Computed values

an isolated pair of neutral Mg and Ir atoms, lowest electronic state found, classical scattering by the repulsive part of the potential, by centre-of-mass energy; scalar-relativistic MP2 (remark: not checked against measurements; less sure, as one determinant describes the pair poorly); momentum transfer cross-section σmt at a collision energy of 100 eV 3.77 Å²
pair of neutral Ni and Hf atoms in vacuum, lowest electronic state found, classical scattering by the repulsive part of the potential, by centre-of-mass energy; scalar-relativistic PBE0 (remark: not checked against measurements); momentum transfer cross-section σmt at a collision energy of 100 eV 3.93 Å²; momentum transfer cross-section σmt at a collision energy of 300 eV 2.60 Å²; momentum transfer cross-section σmt at a collision energy of 1000 eV 1.54 Å²; momentum transfer cross-section σmt at a collision energy of 3000 eV 0.866 Å²
an isolated pair of neutral Sb and Cs atoms, lowest electronic state found, classical scattering by the repulsive part of the potential, by centre-of-mass energy; scalar-relativistic Hartree-Fock (remark: not checked against measurements); momentum transfer cross-section σmt at a collision energy of 100 eV 6.41 Å²; momentum transfer cross-section σmt at a collision energy of 300 eV 3.94 Å²; momentum transfer cross-section σmt at a collision energy of 1000 eV 2.18 Å²; momentum transfer cross-section σmt at a collision energy of 3000 eV 1.15 Å²
pair of neutral Se and La atoms in vacuum, lowest electronic state found, classical scattering by the repulsive part of the potential, by centre-of-mass energy; scalar-relativistic PBE0 (remark: not checked against measurements); momentum transfer cross-section σmt at a collision energy of 100 eV 5.36 Å²; momentum transfer cross-section σmt at a collision energy of 300 eV 3.30 Å²; momentum transfer cross-section σmt at a collision energy of 1000 eV 1.79 Å²; momentum transfer cross-section σmt at a collision energy of 3000 eV 0.942 Å²
pair of neutral Al and Sc atoms in vacuum, lowest electronic state found, classical scattering by the repulsive part of the potential, by centre-of-mass energy; scalar-relativistic PBE0 (remark: not checked against measurements); momentum transfer cross-section σmt at a collision energy of 100 eV 3.25 Å²; momentum transfer cross-section σmt at a collision energy of 300 eV 1.75 Å²; momentum transfer cross-section σmt at a collision energy of 1000 eV 0.759 Å²; momentum transfer cross-section σmt at a collision energy of 3000 eV 0.333 Å²
pair of neutral Ti and Pt atoms in vacuum, lowest electronic state found, classical scattering by the repulsive part of the potential, by centre-of-mass energy; scalar-relativistic r2SCAN (remark: not checked against measurements); momentum transfer cross-section σmt at a collision energy of 100 eV 4.10 Å²; momentum transfer cross-section σmt at a collision energy of 300 eV 2.69 Å²; momentum transfer cross-section σmt at a collision energy of 1000 eV 1.55 Å²; momentum transfer cross-section σmt at a collision energy of 3000 eV 0.834 Å²
an isolated pair of neutral W atoms, lowest electronic state found, classical scattering by the repulsive part of the potential, by centre-of-mass energy; scalar-relativistic ωB97M-V (remark: not checked against measurements); momentum transfer cross-section σmt at a collision energy of 100 eV 4.92 Å²; momentum transfer cross-section σmt at a collision energy of 300 eV 3.43 Å²; momentum transfer cross-section σmt at a collision energy of 1000 eV 2.11 Å²; momentum transfer cross-section σmt at a collision energy of 3000 eV 1.26 Å²
an isolated pair of neutral He and Mg atoms, lowest electronic state found, classical scattering by the repulsive part of the potential, by centre-of-mass energy; scalar-relativistic MP2 (remark: not checked against measurements); momentum transfer cross-section σmt at a collision energy of 100 eV 1.08 Å²; momentum transfer cross-section σmt at a collision energy of 300 eV 0.408 Å²; momentum transfer cross-section σmt at a collision energy of 1000 eV 0.122 Å²; momentum transfer cross-section σmt at a collision energy of 3000 eV 0.0347 Å²
pair of neutral V and Br atoms in vacuum, lowest electronic state found, classical scattering by the repulsive part of the potential, by centre-of-mass energy; scalar-relativistic CCSD(T) (remark: not checked against measurements; less sure, as one determinant describes the pair poorly); momentum transfer cross-section σmt at a collision energy of 100 eV 3.96 Å²; momentum transfer cross-section σmt at a collision energy of 300 eV 2.42 Å²; momentum transfer cross-section σmt at a collision energy of 1000 eV 1.23 Å²
pair of neutral Re and Au atoms in vacuum, lowest electronic state found, classical scattering by the repulsive part of the potential, by centre-of-mass energy; scalar-relativistic ωB97M-V (remark: not checked against measurements); momentum transfer cross-section σmt at a collision energy of 100 eV 5.54 Å²; momentum transfer cross-section σmt at a collision energy of 300 eV 3.71 Å²; momentum transfer cross-section σmt at a collision energy of 1000 eV 2.24 Å²; momentum transfer cross-section σmt at a collision energy of 3000 eV 1.32 Å²
pair of neutral Ar and Pt atoms in vacuum, lowest electronic state found, classical scattering by the repulsive part of the potential, by centre-of-mass energy; scalar-relativistic MP2 (remark: not checked against measurements); momentum transfer cross-section σmt at a collision energy of 100 eV 4.17 Å²; momentum transfer cross-section σmt at a collision energy of 300 eV 2.65 Å²; momentum transfer cross-section σmt at a collision energy of 1000 eV 1.47 Å²; momentum transfer cross-section σmt at a collision energy of 3000 eV 0.761 Å²
pair of neutral Al and Ca atoms in vacuum, lowest electronic state found, classical scattering by the repulsive part of the potential, by centre-of-mass energy; scalar-relativistic CCSD(T) (remark: not checked against measurements; less sure, as one determinant describes the pair poorly); momentum transfer cross-section σmt at a collision energy of 3000 eV 0.325 Å²
an isolated pair of neutral As and Pd atoms, lowest electronic state found, classical scattering by the repulsive part of the potential, by centre-of-mass energy; scalar-relativistic PBE0 (remark: not checked against measurements); momentum transfer cross-section σmt at a collision energy of 100 eV 4.39 Å²; momentum transfer cross-section σmt at a collision energy of 300 eV 2.88 Å²; momentum transfer cross-section σmt at a collision energy of 1000 eV 1.57 Å²; momentum transfer cross-section σmt at a collision energy of 3000 eV 0.832 Å²
an isolated pair of neutral P and Hf atoms, lowest electronic state found, classical scattering by the repulsive part of the potential, by centre-of-mass energy; scalar-relativistic MP2 (remark: not checked against measurements; less sure, as one determinant describes the pair poorly); momentum transfer cross-section σmt at a collision energy of 100 eV 3.96 Å²; momentum transfer cross-section σmt at a collision energy of 300 eV 2.44 Å²; momentum transfer cross-section σmt at a collision energy of 1000 eV 1.27 Å²
an isolated pair of neutral Cl and La atoms, lowest electronic state found, classical scattering by the repulsive part of the potential, by centre-of-mass energy; scalar-relativistic MP2 (remark: not checked against measurements); momentum transfer cross-section σmt at a collision energy of 100 eV 4.79 Å²; momentum transfer cross-section σmt at a collision energy of 300 eV 2.86 Å²; momentum transfer cross-section σmt at a collision energy of 1000 eV 1.40 Å²; momentum transfer cross-section σmt at a collision energy of 3000 eV 0.682 Å²
an isolated pair of neutral Y and La atoms, lowest electronic state found, classical scattering by the repulsive part of the potential, by centre-of-mass energy; scalar-relativistic r2SCAN (remark: not checked against measurements); momentum transfer cross-section σmt at a collision energy of 100 eV 5.66 Å²; momentum transfer cross-section σmt at a collision energy of 300 eV 3.55 Å²; momentum transfer cross-section σmt at a collision energy of 1000 eV 1.91 Å²; momentum transfer cross-section σmt at a collision energy of 3000 eV 1.02 Å²